Calculated properties

With ωB97M-V//r²SCAN+rVV10, we obtain for the reaction Hf(NMe2)4 → HfC8H24N4(H)* (in which the surface's O-H bond parts, with what it took from the surface in brackets; Hf(NMe2)4 = tetrakis(dimethylamido)hafnium) at a full inhibitor layer of butanoic acid (bound by nPrCOOH + OH* → C4H7O2* + H2O; 5.0 per nm²) on amorphous HfO2 with 6.7 OH per nm² (1.19 nm² cell) (remark: not checked against measurements; a product has no bond to the surface, and might desorb; a surface atom is drawn up, over an unknown barrier; one patch of a glass that a learned potential made) a reaction energy from the separated reactants to the adsorbed products of 2.31 eV.